Simulation summary

crystal, case, theory, remark, smallest bonded Ni–Si distance [angstrom], longest Ni–Si bond length [angstrom], Ni–C bond length to the adsorbate [angstrom], Ni–Zn bond length to the adsorbate [angstrom]
"bare NiSi(010), in the setting Pnma, whose b is the shortest axis", "surface Ni atom (bonded to 4 Si, and to C and Zn of the adsorbate; 0.2 Å above the adsorbate-free surface's top heavy atom) beside reacted ZnMe2 (split into CH3Zn (on Ni and Si) and CH3 (on Si)), coverage 0.89 per nm²", r2SCAN+rVV10, "the thin slab distorts; the surface is metastable, as it has a lower form; other products may be lower", 2.25, 2.38, 2.27, 2.45